Computed values

## S adsorbed on clean Mo(100), coverage 15.2 nm⁻², 0.79 nm² cell
r2SCAN+rVV10 results
remark: a rebuilt layer, which a real surface needn't reach; from a provisional projection; r2SCAN+rVV10's magnetism here may be an artefact
mean S-Mo ICOHP (added S bonded to 7 Mo, with at least one of those over 0.6 Å above it): -2.49 eV
mean S-Mo bond order ICOBI (added S bonded to 7 Mo, with at least one of those over 0.6 Å above it): 0.32